Calculated properties

r²SCAN predicts that OsCaSi (space group #129) has a mean atomic volume of 20.2 Å³ per atom. r2SCAN+rVV10 gives MnPS4 (space group P-1) a mean atomic volume of 21.0 Å³ per atom.